First-principles data

| Formula | Space group | Method | Nearest-neighbour bond length d(In–Cl) [Å] | Nearest-neighbour bond length d(U–Cl) [Å] | Nearest-neighbour bond length d(Na–Cl) [Å] |
|---|---|---|---|---|---|
| monoclinic Na₂InUCl₈ | #10 | r2SCAN+U | 2.47 | 2.71 | 2.74 |